TiCl4/r-TiO2(110) (clean), coverage 0.87 per nm², intact by RPA+rSE@PBEsol//r2SCAN+rVV10 (remark: not checked against measurements; depends on the slab's thickness; at best metastable, as a reacted form is lower in r2SCAN+rVV10) → adsorbate binding energy Eb (more negative = stronger binding) -0.90 eV
gaseous IrO3, name: iridium trioxide by ωB97M-V//ωB97X-D3(BJ) → ΔE for cation relaxation from the neutral equilibrium structure -0.30 eV, E(anion//anion) − E(anion//neutral) -0.23 eV
CH2NH2* → CHNH2* + H* on the Al-terminated RuAl(100) surface by r2SCAN+rVV10//rev-vdW-DF2 (remark: not checked against measurements) → ΔEr (each adsorbed species calculated separately) 1.22 eV
gas-phase reaction GaH2(NiPr2) → GaH2(NHiPr) + propene by r2SCAN-D4//PBE0-D3(BJ) (remark: not checked against measurements) → enthalpy of activation at 298 K (one step) 275.9 kJ mol⁻¹
monoclinic (P21/c) Hf0.5Zr0.5O2, clamped to the polar phase's (011) plane at +3% biaxial strain, in its own lowest orientation, one quasi-random Hf16Zr16O64 cell by DFT-r2SCAN (remark: not checked against measurements) → one third of the trace of the static dielectric tensor at fixed strain 21.0, static permittivity normal to the film (at fixed strain, with its long axis at about 45° to the film's normal, its twofold axis in the film's plane and the normal within its obtuse angle) 21.6, direction-averaged optical permittivity 4.90, smallest principal component of the clamped static dielectric tensor 17.6, intermediate principal value of the clamped static dielectric tensor 22.4, highest principal component of the static clamped-strain permittivity 23.1
hcp Co in P63/mmc, He interstitial (He_i), in the lowest form on its migration path by DFT-PBEsol (remark: a rival form or path lies close; the same calculation in RPBE missed its lab check) → lowest principal elastic dipole moment (positive sign: defect expands the lattice) 7.2 eV, intermediate principal elastic dipole component (sign convention: positive = expansive) 10.4 eV, largest principal value of the elastic dipole tensor (positive for lattice expansion) 10.4 eV
AlCl3 adsorbed on GaN(0001), with OH on three in four of the top Ga atoms and H2O on the rest, coverage 0.95 per nm², intact by r2SCAN+rVV10 (remark: the slab has an unscreened polarization field; the surface is metastable, as it has a lower form; a bond of the surface opens) → shortest adsorbate–surface Al–O distance 1.93 Å, minimum H-bond length, surface O-H···Cl (H···acceptor distance) 1.91 Å, largest change in Al–Cl bond distance upon adsorption 0.239 Å
a-In-Zn-O (cation ratio In:Zn = 1:3), O atom (bonded to 2 In and 2 Zn; 2.96 Å from the defect) at interstitial H (charge -1; as a hydroxyl; nearest metals Zn at 2.3 Å, Zn at 2.5 Å, Zn at 2.6 Å, In at 2.7 Å and Zn at 3.0 Å) by DFT-r2SCAN (remark: such values missed their lab check; a learned potential made the glass; it may ionize in a larger cell; metals trap two of the electrons, and in HSE06 such forms are almost never as stable as charge +1) → ¹⁷O quadrupole coupling C_Q (eQV_zz/h) 1.41 MHz, ηQ 0.40
an isolated pair of neutral H and Ru atoms, lowest electronic state found, spin-unrestricted by scalar-relativistic r2SCAN → net number of unpaired electrons at 0.25 Å 3, net number of unpaired electrons at 0.3 Å 3, net number of unpaired electrons at 0.35 Å 3, net number of unpaired electrons at 0.4 Å 3, net number of unpaired electrons at 0.45 Å 3, net number of unpaired electrons at 0.5 Å 3
Si(111), with one H on each top Si atom, etch step (*Si)SiH2(OH) + HCl(g) → *SiH + SiH2Cl(OH)(g) (HCl breaking the last Si-Si back bond), 1.15 nm² cell by r2SCAN+rVV10 (remark: not checked against measurements) → E_ads of the reactant (negative if bound) -0.32 eV, net energy change from isolated reactants to isolated products -0.80 eV, energy of the adsorbed products relative to the separated reactants -1.03 eV, desorption energy of the gas-phase product 0.23 eV
one Au atom on free-standing graphene with a divacancy whose 4 rim atoms each carry one H by rev-vdW-DF2 on r2SCAN+rVV10 geometries (remark: not checked against measurements) → through-sheet diffusion barrier from where the atom lands 2.13 eV
monoclinic ZnGaInO4 in P2/m, complex formed by the In vacancy and Sn on the In site (VIn–SnIn), Ga and Zn ordered in rows, charge -1, spin 1/2, on the In site with 6 O at a mean 2.19 Å and the In site with 6 O at a mean 2.19 Å, about C1 symmetry, nucleus: Zn with 5 O at 1.97 to 2.20 Å, 2.02 Å from the atom with the most spin by r2SCAN on HSE06 geometries (remark: the isotropic part lacks core polarization) → isotropic part of the zinc-67 hyperfine coupling -26.1 MHz, ⁶⁷Zn dipolar hyperfine coupling T (A∥ = a_iso + 2T) 3.96 MHz